diamond cubic Si (Fd-3m), Sb on Si's site next to Zn on Si's site, charge 0, spin 1/2, about Cs symmetry, nucleus: Si with 1 Zn at 2.32 Å and 3 Si at 2.33 to 2.34 Å, 4.01 Å from the atom with the most spin by DD-PBE0 on HSE06 geometries (remark: probably depends on the cell's size; rough, as it's sensitive to the k-mesh; the isotropic part lacks core polarization) => isotropic hyperfine constant a(²⁹Si) 8.17 MHz, ²⁹Si dipolar hyperfine coupling T (A∥ = a$_{iso}$ + 2T) -1.20 MHz
4H-SiC (P63mc), interstitial Ti, 4H polytype, charge +2, spin 1, about C3v symmetry, nucleus: Si with 4 C at 1.84 to 1.97 Å and 1 Ti at 2.52 Å, 2.52 Å from the atom with the most spin, mean of 3 alike by PBEsol on HSE06 geometries (remark: the isotropic part lacks core polarization) => isotropic hyperfine constant a(²⁹Si) 5.09 MHz, ²⁹Si dipolar hyperfine coupling T (A∥ = a$_{iso}$ + 2T) 0.29 MHz
beta-silicon nitride, N-site Sb, charge +1, spin 1/2, on the N site with 3 Si at a mean 1.74 Å, about Cs symmetry, nucleus: Si with 4 N at 1.70 to 1.84 Å, 4.99 Å from the atom with the most spin by r2SCAN on HSE06 geometries (remark: this charge is never the stable one; the isotropic part lacks core polarization) => isotropic hyperfine constant a(²⁹Si) -13.5 MHz, ²⁹Si dipolar hyperfine coupling T (A∥ = a$_{iso}$ + 2T) -1.01 MHz